r2SCAN+rVV10 predicts that a vanadium-on-iridium substitution in rutile IrO₂ (1 in 8) (remark: doubtful) has a total spin moment ms of the cell of 1.55 Bohr magnetons.
PBEsol gives LiO₂RbZn in C2/m an εs of 10.6.
r2SCAN gives a (1 0 0) slab of CoCuNi₂ in I4/mmm (5.2 Å film) a surface energy σ of 2.19 J m-2.
optB88-vdW gives a (1 0 0) slab of LiO₄PZn in I-4 (4.7 Å film) an electron affinity χ of 3.60 eV.
HSE06 predicts that a (11-20) slab of Hf₂N₄VZr in R3m (6.3 Å film) has a WF of 3.21 eV.
HISS predicts that Ru₆Ti₅W in Immm has a computed energy band gap of 0.00 eV.
r2SCAN gives Pd_Co (site 1 of 2) in Co₆NbW in P-6m2 (1 in 18) an electronic DOS in a window of about ±0.4 eV centered on the Fermi energy of 0.573 states/eV per atom, a spin polarisation in the vicinity of the Fermi level of -17.15 % and a largest atomic spin magnetic moment of 0.801 Bohr magnetons.
vdW-DF-cx predicts that Ir_Rh in Hf₃In₃Rh₂ in P-62m (1 in 6) has an electronic DOS in a window of about ±0.4 eV centered on the Fermi energy of 0.471 states/eV per atom.
revTPSS gives CdSe in P4₂/mnm (remark: doubtful: it includes the strain energy of another functional's geometry) a formation energy from the elements of -0.52 eV/atom. In the lab, CdSe (hexagonal, P63mc) shows a formation enthalpy of -144.8 kJ/mol, or -0.7504 eV/atom (298 K).
MACE-MPA-0 (machine-learned potential) predicts that Al₅In₃Pt₆Si in R3 has an aggregate shear-wave velocity VS of 2.065 km s⁻¹ and an elastic Debye temperature θD of 266.5 K.
r2SCAN gives a (1 1 0) slab of MgTaTi in P4/nmm (4.6 Å film) a surface energy σ of 1.76 J m-2.
SOGGA gives chalcopyrite AgInTe₂ (remark: doubtful: the gap is so narrow that the bands may be crossed or inverted) a computed energy band gap of 0.13 eV. As measured, it has a band gap of 0.96 eV (chalcopyrite).